Compound; Space group; Functional; Result
orthorhombic MgBa; #74; r2SCAN; "interband ε2 (0.5 eV) 46; interband ε2 (0.75 eV) 36; interband ε2 (1 eV) 26; interband ε2 (1.25 eV) 16; interband ε2 (1.5 eV) 13; interband ε2 (2 eV) 11"
tetragonal Sn3PtRh4Sr2; #115; r2SCAN; "interband ε2 (0.5 eV) 65; interband ε2 (0.75 eV) 51; interband ε2 (1 eV) 40; interband ε2 (1.25 eV) 26; interband ε2 (1.5 eV) 23; interband ε2 (2 eV) 15"
Sr2Au3Ga2; Cmcm; r2SCAN; "interband ε2 (3 eV) 9.8; interband ε2 (5 eV) 5.4"
orthorhombic La3PTe2; #71; r2SCAN+rVV10; "interband ε2 (3 eV) 4.9; interband ε2 (5 eV) 9.3"
tetragonal In4CuPd; #97; r2SCAN; "interband ε2 (0.5 eV) 109; interband ε2 (0.75 eV) 56; interband ε2 (1 eV) 30; interband ε2 (1.25 eV) 19; interband ε2 (1.5 eV) 17; interband ε2 (2 eV) 19"
trigonal ordered HfNi2Ga0.5Al0.5; #164; r2SCAN; "interband ε2 (3 eV) 16; interband ε2 (5 eV) 9.4"
monoclinic ThAg3I2Br6; #12; r2SCAN+rVV10; "interband ε2 (3 eV) 0.42; interband ε2 (5 eV) 3.4"
tetragonal In2Ru2LaB; #123; r2SCAN; "interband ε2 (0.5 eV) 52; interband ε2 (0.75 eV) 33; interband ε2 (1 eV) 30; interband ε2 (1.25 eV) 22; interband ε2 (1.5 eV) 16; interband ε2 (2 eV) 14"
monoclinic AuAg5Te6; #12; r2SCAN+rVV10; "interband ε2 (0.5 eV) 105; interband ε2 (0.75 eV) 48; interband ε2 (1 eV) 22; interband ε2 (1.25 eV) 11; interband ε2 (1.5 eV) 6.2; interband ε2 (2 eV) 2.8"
orthorhombic TiZr2; #63; r2SCAN; "interband ε2 (0.5 eV) 92; interband ε2 (0.75 eV) 65; interband ε2 (1 eV) 59; interband ε2 (1.25 eV) 42; interband ε2 (1.5 eV) 32; interband ε2 (2 eV) 28"
Mg4Pd2CuAu; R-3m; r2SCAN; "interband ε2 (0.5 eV) 45; interband ε2 (0.75 eV) 29; interband ε2 (1 eV) 15; interband ε2 (1.25 eV) 7.4; interband ε2 (1.5 eV) 4.5; interband ε2 (2 eV) 6.0"
monoclinic RhNb2Te4; #12; r2SCAN; "interband ε2 (3 eV) 15; interband ε2 (5 eV) 9.7"
tetragonal PtNi2Zr5; #140; r2SCAN; "interband ε2 (0.5 eV) 100; interband ε2 (0.75 eV) 65; interband ε2 (1 eV) 56; interband ε2 (1.25 eV) 41; interband ε2 (1.5 eV) 30; interband ε2 (2 eV) 21"
hexagonal CuPaSi; #194; r2SCAN; "interband ε2 (0.5 eV) 66; interband ε2 (0.75 eV) 56; interband ε2 (1 eV) 25; interband ε2 (1.25 eV) 22; interband ε2 (1.5 eV) 27; interband ε2 (2 eV) 23"
orthorhombic Ga2Zn2Mg3; #71; r2SCAN; "interband ε2 (3 eV) 14; interband ε2 (5 eV) 2.4"
tetragonal GaInBa; #129; r2SCAN; "interband ε2 (0.5 eV) 13; interband ε2 (0.75 eV) 18; interband ε2 (1 eV) 14; interband ε2 (1.25 eV) 15; interband ε2 (1.5 eV) 32; interband ε2 (2 eV) 32"
orthorhombic RuTbSi; #62; r2SCAN; "interband ε2 (0.5 eV) 39; interband ε2 (0.75 eV) 31; interband ε2 (1 eV) 25; interband ε2 (1.25 eV) 22; interband ε2 (1.5 eV) 20; interband ε2 (2 eV) 19"
orthorhombic Sn2GeAsP2; #42; r2SCAN; "interband ε2 (3 eV) 22; interband ε2 (5 eV) 9.6"
tetragonal Pd7ZrGe2; #139; r2SCAN; "interband ε2 (3 eV) 14; interband ε2 (5 eV) 7.8"
orthorhombic AuNi3La4; #25; r2SCAN; "interband ε2 (0.5 eV) 60; interband ε2 (0.75 eV) 32; interband ε2 (1 eV) 24; interband ε2 (1.25 eV) 22; interband ε2 (1.5 eV) 22; interband ε2 (2 eV) 20"
Co3Pt5; P4/mmm; r2SCAN; "interband ε2 (0.5 eV) 77; interband ε2 (0.75 eV) 55; interband ε2 (1 eV) 48; interband ε2 (1.25 eV) 42; interband ε2 (1.5 eV) 36; interband ε2 (2 eV) 24"
tetragonal SnNi5S2; #139; r2SCAN+rVV10; "interband ε2 (3 eV) 6.1; interband ε2 (5 eV) 5.5"
monoclinic In3Ag2Ba3; #12; r2SCAN; "interband ε2 (3 eV) 5.8; interband ε2 (5 eV) 3.7"
tetragonal Co5SiB2; #140; r2SCAN; "interband ε2 (3 eV) 12; interband ε2 (5 eV) 8.2"